Crystal  Case  Theory  Remark  Al 2p3/2 final-state shift vs. the substrate line [eV]
AlN(0001), with three F for every four top Al atoms  surface Al atom (bonded to F and 3 N; 1.8 Å below the adsorbate-free surface's top heavy atom; Al-F 1.80 Å, Al-N 1.88 Å) beside reacted HCl (split into Cl (on Al) and H (on F)), coverage 1.00 per nm²  r2SCAN ΔSCF on r2SCAN+rVV10 geometries  its lab check passed, but had no case like this; the slab has an unscreened polarization field; other products may be lower  0.33